Simulation summary

## the reaction Me-amd* + HI* → HMe-amd* + I* on Ru(0001), HMe-amd: N,N'-dimethylacetamidine, Me-amd: N,N'-dimethylacetamidinate
harmonic transition-state theory on optB88-vdW//rev-vdW-DF2 results
remark: the same calculation in rev-vdW-DF2 missed its lab check on barriers
log10 k_fwd (s⁻¹ per site, unit coverages) at 200 °C: 8.9
log10 k_fwd (s⁻¹ per site, unit coverages) at 300 °C: 9.3
log10 k_fwd (s⁻¹ per site, unit coverages) at 400 °C: 9.6
log10 of the backward rate constant in site⁻¹ s⁻¹ at 300 °C and unit coverages: -4.4

## clean GaN(10-10), C atom (in C2H5S; bonded to 3 H and C) of reacted EtSH (split into C2H5S (on Ga) and H (on N)), adsorbate coverage of 1.01 per nm²
r2SCAN ΔSCF on r2SCAN+rVV10 geometries results
remark: its lab check passed, but had no case like this; other products may be lower
C 1s core-electron binding energy (CEBE) from the adsorbate-free substrate's vacuum level on a scale anchored to one measured line: 289.55 eV

## step NH3* + F* → NH2* + HF* on Mo(321) with a preadsorbed F coverage of 7.2 nm⁻², A = 1.11 nm²
harmonic transition-state theory on rev-vdW-DF2 results
remark: this method missed its lab check on clean surfaces' barriers; an adsorbed state may be short-lived
log10 of the backward rate constant in site⁻¹ s⁻¹ at 300 °C and unit coverages: 9.9

## titanium diboride (TiB2) (No. 191), Cu diffusion by exchange with a vacancy, occupying the Ti lattice site, associated with a missing Ti atom
PBEsol on r2SCAN geometries results
remark: not checked against measurements; an upper bound; activation energies built on it missed their lab check
migration energy in the (001) plane: 4.87 eV
E_m (3D), upper bound: 8.76 eV
energy of the highest solute–vacancy exchange transition state above the lowest-energy solute–vacancy pair: 0.72 eV